First-principles data

Sb₃Se₄ (C2/m) / r2SCAN+rVV10 / shear elastic modulus: 13 GPa / Young's modulus (Y): 33 GPa